Simulation summary

CaSnP$_2$O$_8$ [C2/m], point defect $\mathrm{As_{P}}$, on 1 of 6 sublattice sites by GGA-PBEsol → calculated largest energy gap near the Fermi level 3.260 eV, calculated gap between the highest occupied and lowest unoccupied levels 3.260 eV
AuCuAl [Ama2], point defect $\mathrm{Pd_{Au}}$, on 1 of 12 sublattice sites by r²SCAN → cell parameter a 4.497 angstrom, lattice parameter b 4.630 angstrom, c lattice constant 8.235 angstrom, average of the 12 shortest interatomic distances from the doping site 2.718 angstrom, change in average atomic volume -0.538 %
KLiZnO2 [No. 12], B replacing Zn, 1 in 6 by r²SCAN → cell parameter a 10.80 angstrom, lattice parameter b 3.309 angstrom, c lattice constant 8.170 angstrom, average of the 4 shortest interatomic distances from the doping site 1.720 angstrom, change in average atomic volume 1.610 %
SrCaSCl$_2$ [P2/m] by HSE06+D3(BJ) → bulk modulus B$_0$ 28 GPa
TaIr$_2$Cu [P4/mmm] by r²SCAN → cell parameter a 3.998 angstrom, c lattice constant 3.591 angstrom
BaCa$_2$Ag$_3$O$_6$ [C2/m] by GGA-PBEsol → V/N 14.3 Å³ per atom
Ir$_4$Al$_3$Sn$_3$ [P2/m] by r2SCAN+rVV10 → formation energy from the elements -0.49 eV/atom
MoN [P6$_3$/mmc], point defect $\mathrm{Ta_{Mo}}$ (site 2 of 2), on 1 of 16 sublattice sites by r2SCAN+SOC → electronic density of states near the Fermi level (within about 0.4 eV) 0.362 states/eV per atom
Ti6N [P-31m], neutral Ti vacancy, 28-atom cell by SG4 → electronic density of states near the Fermi level (within about 0.4 eV) 1.073 states/eV per atom
Sr$_2$PdAg [P2$_1$/m], point defect $\mathrm{Va_{Pd}}^{×}$, supercell size: 32 atoms, reference: pure elements by SevenNet-0 (machine-learned potential) → defect formation energy 1.09 eV
Zr$_3$CoAl$_3$Sn$_2$ [P31m], point defect $\mathrm{Co_{Sn}}^{×}$, 27-atom host supercell by r2SCAN+rVV10 → electronic density of states near the Fermi level (within about 0.4 eV) 0.471 states/eV per atom, degree of spin polarisation around E$_F$ 14.89 %, total spin moment per cell 4.639 Bohr magnetons, largest single-site spin moment (m$_{max}$) 1.200 Bohr magnetons
AuGaTe$_2$ [I$\bar{4}$2d] by HSE06 (remark: doubtful: the gap is so narrow that the bands may be inverted) → hole effective mass (harmonic mean over directions) 0.062 m_0